First-principles data

Formula  Space group  System  Functional  Remark  Result
antipolar orthorhombic (Pbca) ZrO2 with Mg on 6.25% of the cation sites and W on 6.25% of the cation sites  -  stress-free, one quasi-random Zr28Mg2W2O64 cell  r2SCAN+rVV10  -  cell volume per cation 33.23 Å³
zinc-blende AlAs  F-43m  Cr on Al's site, net spin 2 μB at charge +1 and 3 μB at charge 0  DD-r2SCAN  may be a broken-symmetry spin state  trap level Et − Ev (+/0) 0.48 eV; trap depth Ec − Et (+/0) 1.87 eV
Re(0001) surface, no adsorbates or surface termination groups  -  reaction N2H4 → NHNH2* + H* (dissociative adsorption), surface cell area 1.05 nm²  transition-state theory on RPBE//r2SCAN+rVV10  r2SCAN+rVV10 missed its lab check on barriers  log10[k(100 °C)/s⁻¹], starting from the adsorbed state 4.4; log10[k(200 °C)/s⁻¹], starting from the adsorbed state 6.3; log10[k(300 °C)/s⁻¹], starting from the adsorbed state 7.5; log10[k(400 °C)/s⁻¹], starting from the adsorbed state 8.4
O2* dissociation to 2 O* on Ir(211) pre-covered with 9.1 O atoms/nm²  -  1.09 nm² surface supercell  harmonic transition-state theory on rev-vdW-DF2  this method missed its lab check on clean surfaces' barriers; the layer rearranges into a higher form than its reference, and a lower one may exist; the layer has a lower arrangement that the search missed; the search may have missed a lower arrangement of the layer  log10 of the forward rate constant in s⁻¹ at 200 °C 10.8; log10 of the forward rate constant in s⁻¹ at 300 °C 11.2; log10 of the forward rate constant in s⁻¹ at 400 °C 11.5; log10 of the reverse rate constant in s⁻¹ at 300 °C, per site at unit coverages -0.1
the aqueous cleavage of the Si-Ge bond of SiH2-Ge on an edge of a ten-atom cage cut from silicon and capped with H, as on a (100) face, with Si elsewhere (a cluster model of SiGe) by water  -  3 further explicit waters, in pure water, direct path with no adduct  ωB97M-V/SMD//B3LYP-D4  this method missed its lab check; ωB97M-V's barriers for Ge and SiGe are far above those from measured etch rates  gas-phase electronic energy term in the Gibbs free energy barrier ΔG‡ at 25 °C 83.9 kJ/mol; ΔΔG‡_solv (continuum model, 25 °C) -14.8 kJ/mol; ΔZPE term of the free-energy barrier ΔG‡ at 25 °C -15.8 kJ/mol; finite-temperature enthalpy correction to the Gibbs free energy barrier (without ZPVE) at 25 °C 0.6 kJ/mol; entropic contribution (−TΔS‡) to the Gibbs free energy of activation at 25 °C 43.7 kJ/mol
ZnF2(110)  -  ligand transfer F* + HCOOH → HCOO* + HF, which hands HCOO to a top Zn atom (originally bonded to 5 F), 1.65 nm² cell  r2SCAN+rVV10  -  change in zero-point energy from the adsorbed state to the transition state -0.08 eV; zero-point vibrational energy correction to the TS energy, with separated reactants as the zero of energy -0.06 eV; change in zero-point energy on adsorption, before reaction 0.02 eV
shorted capacitor of polar (Pca21) ZrO2 (001) on Ti-ended TiN(111) and under Mo(110)  -  8 cation planes thick, rock-salt TiN and bcc Mo strained to fit the film, abrupt single-domain model, polarization counted from cubic fluorite, at the bottom electrode  r2SCAN+rVV10  this method missed its lab check; a band edge is near the Fermi level in r2SCAN+rVV10, so carriers may spill into the film; includes any change in the interface's bonding  eff. screening length 0.059 Å
tetragonal SrTiO3  I4/mcm  Os on Ti's site, charge -1, spin 1/2, about C4h symmetry, nucleus: Ti with 6 O at 1.85 to 2.02 Å, 3.87 Å from the atom with the most spin, mean of 2 alike  HSE06  hardly checked against measurements for such a metal; some of the distortion may be the host's own  A_iso(⁴⁷Ti) -0.59 MHz; ⁴⁷Ti anisotropic hyperfine coupling b (A∥ = a + 2b) 0.16 MHz
elemental silicon (Si)  Fd-3m, No. 227  periodically ordered alloy containing 1 Te_Si per 16 Si lattice sites, cell formula Si15Te, SG R3m, charge 0, shear plane (111), shear direction [11-2], other σij = 0  r²SCAN  the structure may change to another form before the highest stress; the cell distorts with no load, and only one orientation of that was followed; a metastable form, as the cell has a lower one with no load; on a coarse k-mesh that may miss the band edges  E_LUMO − E_HOMO at the r²SCAN σ_max (0 in case of carrier doping by the impurity) 0.00 eV
H/Mo(100) with 10.1 H atoms nm⁻² adsorbed on the originally clean surface  -  surface unit cell of 0.79 nm²  r2SCAN+rVV10  r2SCAN+rVV10's magnetism here may be an artefact  mean net atomic charge (Bader) of added H with 2 Mo neighbors -0.44 e; average H–Mo bond length of added H bonded to 2 Mo 1.881 Å
4H-SiC  P63mc  Mg on Si's site next to interstitial C, on the quasi-cubic site of Si, net spin 0 μB at charge 0 and 1 μB at charge -1  HISS  such values missed their lab check  vertical emission energy for radiative capture of an electron by the defect in charge state 0 0.78 eV; vertical absorption energy for exciting an electron from the defect at charge -1 to the conduction band 2.39 eV; photon energy of vertical emission on hole capture at charge -1, if radiative 1.29 eV; vertical photoionisation energy for hole release from charge state 0 2.90 eV
O-doped AlAs (F-43m, 3.4×10²⁰ cm⁻³, 1.56% of As sites substituted)  -  without spin-orbit coupling, r2SCAN cell size and shape kept as before doping, periodically spaced neutral dopants, local point group 3m  TASK on r2SCAN geometries  not checked against measurements  EV(doped) − EV(undoped) with the host cores aligned -0.009 eV; retained spectral weight at the valence band maximum (VBM) 94 %; oxygen character of the valence band edge 0.2 %; energy of the minority-spin valence band edge relative to the majority-spin edge 0.006 eV; ΔE_CBM (doped minus undoped, host cores aligned) 0.036 eV; remaining spectral weight at the bottom of the conduction band 84 %
InSb (F-43m) with Se on 3.12% of the Sb sites (4.5×10²⁰ cm⁻³)  -  periodic array of neutral dopants, at the undoped r2SCAN+rVV10 lattice, no spin-orbit coupling  LAK on r2SCAN geometries  not checked against measurements  doped-to-undoped band velocity ratio at the Fermi surface, corrected for supercell band folding 1.04; unfolded spectral weight at the Fermi level 93 %; Se character of the band at the Fermi surface 3.6 %; site-projected band weight at the Fermi surface (replaced atom, before doping) 1.5 %
molybdenum mononitride (MoN)  Pnma, No. 62  Sn in solid solution, chemical potentials bounded by the elemental phases or spontaneous vacancy formation, competing compounds not considered  optB86b-vdW on r2SCAN geometries  the same calculation in r2SCAN missed its lab check; the perfect host can distort, which makes this less sure; this route is in doubt  Mo-rich equilibrium activation enthalpy of diffusion via V_Mo, with its most stable site as the zero of energy 3.09 eV; equilibrium Ea for Mo-vacancy-assisted diffusion from the ground-state site, N-rich 2.01 eV
sulfur atom replacing rhodium at the Σ3 [1-10](112) symmetric tilt grain boundary in RhAl of CsCl type  -  Rh-site substitution at the loosest site, GB area per solute 0.87 nm²  r²SCAN  not checked against measurements  impurity segregation energy with respect to a substitutional lattice site in bulk RhAl (negative if bound) -0.92 eV
one selenium atom on free-standing monolayer hexagonal BN with a 21.8° tilt boundary made of pentagons and heptagons, with B–B bonds  -  side-asymmetric relaxed defect, upper side defined by convention  r2SCAN+rVV10  r2SCAN+rVV10 missed the one such barrier measured; bonds of the sheet break open  ETS for permeation (relative to the free atom) 3.07 eV; energy relative to an adatom on the pristine sheet, at the transition state for passing through 3.52 eV